nickel monosilicide (space group Pmmn, #59), with the a axis shorter than b by r²SCAN + SOC (remark: not checked against measurements) -> ballistic conductance per unit area across the (001) plane 0.599 ×10¹⁵ S/m², ballistic conductance per unit area across the (100) plane 0.510 ×10¹⁵ S/m², ballistic conductance per unit area across the (010) plane 0.486 ×10¹⁵ S/m², ballistic conductance per unit area across the (110) plane 0.503 ×10¹⁵ S/m², ballistic conductance per unit area across the (101) plane 0.574 ×10¹⁵ S/m², ballistic conductance per unit area across the (011) plane 0.552 ×10¹⁵ S/m²
Si(111), with one H on each top Si atom, ordered monolayer of the alkene C10H20 (Si-H* + R-CH=CH2 → Si-CH2CH2R*, R = octyl), 3.13 molecules per nm², 2 per cell by BEEF-vdW on rev-vdW-DF2 geometries (remark: not checked against measurements) -> monolayer formation energy per molecule from the uncoated substrate and the vapor (negative values favorable) -1.65 eV
isolated neutral Cd–Ba atom pair, lowest electronic state found, relative to the separate atoms by scalar-relativistic MP2 (remark: not checked against measurements) -> interaction potential at an internuclear distance of 3 Å 0.600 eV
otherwise H-covered 4H-SiC(11-20), reaction NH2* → NH* + H* (decomposition of an adsorbed fragment; the group's H moves to a surface C atom that is bonded to its site) at two bonded surface atoms (Si-NH2 and bare C), 1.07 nm² cell by transition-state theory on ωB97M-V//r²SCAN+rVV10 with a CCSD(T) cluster correction (remark: r2SCAN+rVV10 missed its lab check on barriers) -> log10 of the rate constant in s⁻¹ at 1100 °C 4.7, log10 of the rate constant in s⁻¹ at 1350 °C 5.9, log10 of the rate constant in s⁻¹ at 1600 °C 6.8
intermetallic LuOs₂ (space group P6₃/mmc, #194) by LAK (remark: not checked against measurements) -> ballistic conductance per unit area across the (0001) plane 0.898 ×10¹⁵ S/m², ballistic conductance per unit area across the (101̄0) plane 0.499 ×10¹⁵ S/m², ballistic conductance per unit area across the (112̄0) plane 0.509 ×10¹⁵ S/m², ballistic conductance per unit area across the (101̄1) plane 0.669 ×10¹⁵ S/m², ballistic conductance per area, mean over all planes 0.694 ×10¹⁵ S/m²
clean Si(001)-2×1 whose outermost atomic layer is As, reaction Sb (adatom) + As (top layer) → Sb (top layer) + As (adatom) (incorporation of an adatom), 2.36 nm² cell by HSE06-D3(BJ)//r²SCAN+rVV10 (remark: not checked against measurements) -> E_incorp (negative if energetically favourable) 0.34 eV
reaction [WO₂F(OH)(H₂O)₂](aq) ⇌ [WO₂F(OH)₂(H₂O)]⁻(aq) + H⁺(aq) by LC-ωPBE-D3(BJ)/SMD//B3LYP-D4 with no outer waters and a literature proton hydration energy (remark: the same calculation in ωB97M-V/SMD missed its lab check; the method's mean absolute error on like measurements is 4.1 log units) -> pKa (25 °C) 3.4
one excess Cd atom in methyl-terminated silicate glass (SiCOH) having 2 methyl groups per 3 Si atoms, charge +1, mean over cells' lowest sites by DFT (r2SCAN) (remark: the glass is a bond-switching model) -> Bader charge of Cd 0.84 e, spin moment of the whole cell (N↑ − N↓) 1 μ_B
4H-SiC with SiO₂ films on its polar faces (model 4), C atom (bonded to 3 Si at 1.80 Å; 0.0 Å from the defect's centre; 0.8 Å into the 4H-SiC from the interface at the C face (000-1) of 4H-SiC) at a C dangling bond (backed by three Si) (charge -1; 0.8 Å into the 4H-SiC from the interface at the C face (000-1) of 4H-SiC) in a stack by PBEsol ΔSCF on HSE06 geometries (remark: atoms' shifts narrowly missed their lab check; one small model of the interface) -> shift in the carbon 1s core-electron binding energy from its mean inside the pristine 4H-SiC -1.72 eV, C 1s ΔBE (initial-state part, ref. mean BE inside 4H-SiC without the defect) -1.63 eV, screening contribution to the C 1s binding-energy shift, referenced to the average peak position inside the 4H-SiC without the defect -0.09 eV
cassiterite (tin dioxide), N-on-O substitution, charge -1 by DFT (r2SCAN) (remark: such values missed their lab check, which had only other elements) -> initial-state ΔEB(Sn 3d) w.r.t. perfect crystal (avg. of 2 atoms at r = 2.0 Å from defect center, lower-valued of 2 site types at this r) -0.78 eV, initial-state Sn 3d core-level binding energy shift relative to the pristine crystal for an atom 2.0 Å from the defect center (higher value of 2 inequivalent site types at that distance) -0.72 eV
reaction Ru(dmbd)(CO)3* + O* → Ru(CO)3* + CH3C(CH2)C(CH2)(CH3)O* on Ru(0001) precovered with 5.0 O per nm², 1.59 nm² cell, dmbd: 2,3-dimethylbutadiene by rev-vdW-DF2 (remark: this method missed its lab check on clean surfaces' barriers; only an estimate, as no saddle converged; the clean surface's cell may differ in width; the clean surface's value is doubtful) -> ETS(covered) − ETS(clean), both relative to the gas phase 2.52 eV
CHCHC/TiN(100) with mixed N/Ti termination by rev-vdW-DF2 (remark: this method missed its lab check) -> reaction energy of formation from gaseous CH₄ and gaseous H₂ 5.18 eV
gas-phase dissociative electron attachment e⁻ + ZrCl2(NEt2) → ZrCl(NEt2) + Cl⁻ by B2GP-PLYP-D3(BJ)//ωB97X-D3(BJ) (remark: not checked against measurements; a ground state's spin is unsure) -> thermodynamic threshold energy at 0 K 1.95 eV
bilayer PtSe₂ stacked AbC AcB with one layer rotated in plane by 180°, under a vertical pressure of 8 GPa, sites lettered from the bottom, anions in capitals by HSE06 on r²SCAN+rVV10 geometries (remark: not checked against measurements) -> E_VBM − E_vac (top-side vacuum, k at 0.17 of Γ→K) -5.061 eV, proportion of the valence-band-edge state localised in layer 1 from the bottom 53 %, proportion of the valence-band-edge state localised in layer 2 from the bottom 47 %, CBM with respect to the top-surface vacuum level (at 0.50 of the distance from Γ to M) -4.294 eV, layer 1 character of the conduction-band minimum (bottom layer = 1) 45 %, layer 2 character of the conduction-band minimum (bottom layer = 1) 55 %
copper (space group Fm3̄m, #225), Mn impurity on the (111) surface, unreconstructed, with the A step (close-packed, with a square microfacet), on the vicinal (557) surface with terraces 12.4 Å wide, one Mn per 7.6 Å of step, relative to Mn in place of a top-layer Cu atom in the terrace's middle by RPBE on rescaled PBEsol geometries (remark: not checked against measurements) -> relative energy of the solute on a step-edge Cu lattice site 0.08 eV, E_site (solute replacing top-layer Cu at the step foot) -0.04 eV, energy of the adatom site at the step, with the extra Cu atom at its bulk chemical potential 0.30 eV, terrace adatom site energy E_site (bulk reference for the extra host Cu atom) 0.88 eV
Al substituting for Ru at the coincidence interface of RuAl(110) with Ti-terminated TiN(111), one antisite atom per 1.64 nm², matched at 13:21 surface cells, rotated by 11.3°, TiN strained by 1.7% and -1.2% by RPBE (remark: the same calculation in r2SCAN missed its lab check; an idealized interface, with no sites tried inside the TiN; the conductor would break within itself first) -> Rice–Wang ΔW_sep per antisite atom (TiN fracture surface, < 0 embrittling) 0.64 eV
the reactant complex of the gas-phase oxidative addition Rh(CH2CHCH2)(CO) + HCl → RhH(CH2CHCH2)Cl(CO), singlet by PBE0-D3(BJ)//ωB97X-D3(BJ) (remark: not checked against measurements) -> enthalpy relative to the separated reactants at 298 K -57.1 kJ/mol
one chromium atom on an unsupported 1H-WSe₂ monolayer with two neighbouring selenium vacancies on the upper side by rev-vdW-DF2 on r²SCAN+rVV10 geometries (remark: not checked against measurements; assumes that the spin changes freely) -> top-to-bottom penetration barrier (Eb) from the as-landed adsorbed state 2.59 eV, through-layer migration barrier for an atom landing on the lower face, relative to its landing site 0.91 eV
reaction IrCp(CO)2(g) + 1/6 (CH3)3CNH2(g) → Ir(s) + CpH(g) + 1/6 CH3CCH(g) + 1/6 HCN(g) + 2 CO(g) by rev-vdW-DF2 (remark: this method missed its lab check, putting depositions too far uphill) -> electronic energy of reaction 2.08 eV, reaction free energy ΔG(T = 200 °C, pi = 1 bar for each gas) 0.37 eV, reaction free energy ΔG(T = 300 °C, pi = 1 bar for each gas) 0.05 eV, reaction free energy ΔG(T = 400 °C, pi = 1 bar for each gas) -0.26 eV
amorphous oxide of Ga and Zn in the atomic ratio 1:1, Ga atom (bonded to 4 O at 1.81 to 1.89 Å) (the higher in coupling of 2 such), defect-free, quenched sample 1 by HSE06 on r²SCAN geometries (remark: such values missed their lab check; a learned potential made the glass) -> NQCC C_Q for Ga-71 19.7 MHz
monoclinic HfO₂(1̄11) hydroxylated to 2.3 bridged and 2.3 terminal OH groups/nm², C atom (bonded to O and Mo, and to O of the surface) of intact adsorbed Mo(CO)6, coverage 0.76 per nm² by r²SCAN+rVV10 (remark: a bond of the surface opens) -> bonded C–O distance 1.28 angstrom, bonded C–Mo distance 2.21 angstrom, d(C–O_surf) 1.32 angstrom, Δz above the uppermost heavy atom of the adsorbate-free surface 0.5 angstrom
pseudomorphic Ir on monolayer MoS2, 2 monolayers by r²SCAN+rVV10 -> surface work function 5.08 eV, minimum first-layer–substrate S distance 2.30 angstrom, Bader charge per atom in the first layer 0.12 e, magnitude of the Hirshfeld spin moment per top-layer atom 1.01 μ_B, Ed − EF of the surface layer -1.90 eV
organosilicate glass (SiCOH) with one methyl group to three Si (modelled as Si30C10O55H30), one Cl2 molecule, at one cell's bottleneck, centred 0.96 Å from the nearest atom of the undisturbed glass, closest contact Cl to H 2.58 Å, at the transition state by r²SCAN+rVV10 (remark: the glass is a bond-switching model; a lower path may be missing) -> maximum guest harmonic frequency in the frozen-host approximation 550 cm^-1, 2nd highest guest harmonic frequency in the frozen-host approximation 160 cm^-1, ω_harm of the guest (3rd highest mode, fixed host) 120 cm^-1, guest harm. vib. freq. (4th highest, glass fixed) 100 cm^-1, guest harm. vib. freq. (5th highest, glass fixed) 70 cm^-1
rhenium germanide (ReGe₂) (space group C2/m, #12), r2SCAN structure, axes b < c < a by PBEsol + Boltzmann transport with a constant mean free path (remark: the same calculation in r2SCAN missed its lab check; so anisotropic that a polycrystal's value can lie far from the mean) -> effective carrier density derived from the magnitude of the averaged Hall coefficient at 295 K 1.74 ×10²² cm⁻³, μH/λ at 295 K (mean free path λ in nm) 1.08 cm²/Vs